DFT results

compound  space group  case  theory  remark  result
amorphous InGaZnO_x (In/Ga/Zn molar ratio 3/2/1)  -  Ga atom (bonded to 5 O; 2.66 Å from the defect) at an O vacancy holding two H (charge +2; as one H on metal and a hydroxyl; the missing O was bonded to 2 In and 2 Ga; nearest metals Ga at 1.7 Å, In at 2.3 Å, In at 2.4 Å, Ga at 2.6 Å and In at 3.5 Å)  r2SCAN meta-GGA  such values missed their lab check; a learned potential made the glass  quadrupole interaction constant C_Q of the ⁷¹Ga nucleus -18.3 MHz; electric field gradient asymmetry parameter 0.43
Al$_3$Sc (scandium trialuminide)  Pm$\bar{3}$m, No. 221  L12 phase, uniaxially compressed along [111] with the remaining stresses relaxed to zero  r2SCAN meta-GGA  -  lateral strain normal to both the load axis and [1$\bar{1}$0] at 12% axial compression 3.2 %
Ge-Si bond oxidation of the SiGe model cluster GeH$_2$(OH)-SiH$_3$ by aqueous peroxyacetic acid/HF  -  stepwise oxidation mechanism, with 3 additional explicit waters, etchant as a preformed complex at 1 M  ωB97M-V/SMD//B3LYP-D4  this method missed its lab check  electronic energy of the reactant complex relative to the isolated reactants -36.4 kJ mol⁻¹; electronic energy of transition state 1 (silicon–oxygen bond formation) referenced to the infinitely separated reactants 30.9 kJ mol⁻¹; electronic energy of the intact-bond intermediate relative to the reactant asymptote 9.8 kJ mol⁻¹; electronic energy of the second transition state relative to the separated reactants (Ge-O forms, Ge-Si breaks, O-O breaks and 3 H transfers) 25.6 kJ/mol; electronic energy of the exit-channel complex relative to the separated-reactant asymptote -501.7 kJ mol⁻¹
amorphous InGaZnO_x (In/Ga/Zn molar ratio 1/2/1)  -  O atom (bonded to 1 In and 2 Ga; to 2 In and 2 Ga without the defect; 3.07 Å from the defect) at an O vacancy with one H 2.3 Å away (charge -1; as H on metal; the missing O was bonded to 1 In, 2 Ga and 1 Zn; the metals nearest to the vacant site are Ga at 1.6 Å, In at 1.7 Å, Ga at 2.5 Å, Zn at 2.6 Å and In at 3.7 Å)  r2SCAN meta-GGA  not checked against measurements; a learned potential made the glass; metals trap two of the electrons, and in HSE06 such forms are almost never as stable as charge +1; without the cell's charged background, about 0.2 eV higher per unit of positive charge; with the core hole its sign may differ  initial-state O 1s binding energy relative to the average for oxygen in the defect-free film -0.31 eV; initial-state oxygen 1s core-electron binding energy minus that of the same atom without the defect -0.31 eV
W(110) (clean surface)  -  N atom (bonded to 2 C and Sn; one of 2 alike) of intact adsorbed Sn(NMe2)4, adsorbed at an areal density of 0.88/nm²  r2SCAN ΔSCF on r2SCAN+rVV10 geometries  its lab check passed, but had no case like this; at best metastable, as a reacted form is lower  E$_B$(N 1s) (E$_F$ = 0, calibrated to one experimental line) 397.55 eV
gas-phase ligand exchange Rh(acac)(cod) + AlI3 → Rh(cod)I + Al(acac)I2  -  acac: acetylacetonate, cod: 1,5-cyclooctadiene  ωB97X-D3(BJ)  -  Rh-I distance (new bond, first product) 2.56 Å; first-product Mayer bond order for the newly created Rh–I bond 0.90; Hirshfeld charge of Rh in the first product 0.31 e; distance between the newly bonded Al and O atoms in the second product 1.80 Å; Mayer bond order of the new Al-O bond in the second product 1.59; Al Hirshfeld charge (product 2) 0.38 e
wurtzite Al$_{0.67}$Sc$_{0.33}$N(0001) film sandwiched between Ti-terminated TiN(111) electrodes under short-circuit conditions  -  8 cation planes thick, ordered alloy with zigzag chains of the rarer cation, rock-salt TiN strained to fit the film, single domain, with 1/3 O added for each outermost cation at its top interface, polarized toward the top interface, at the interface that the polarization points toward  r2SCAN+rVV10  not checked against measurements; the electrode is strained by up to 5.6%  height of the first electrode layer above the film's outermost cations 2.91 Å; first-layer buckling of the electrode 0.24 Å; total Bader charge in the interface-side half of the electrode slab 2.61 e/nm²; average Bader charge of the film's outermost N atoms -2.23 e; average Bader charge of the film's outermost O atoms -1.50 e; z(outermost N) − z(outermost cations) in the film (z pointing outward) -0.53 Å
Ge(100)-(2×1), with one OH and one H on each dimer, and every OH on the same side of the row  -  those unreacted Ge-H bonds that were held in place (1 per cell) around the step O-H* + HfCl4 → O-HfCl3* + HCl, 1.3 nm² cell  finite-field PBEsol  not checked against measurements; each bond is taken as a local mode  integrated molar absorption coefficient summed over their IR stretching bands (before the step, field normal to the surface) 19 km/mol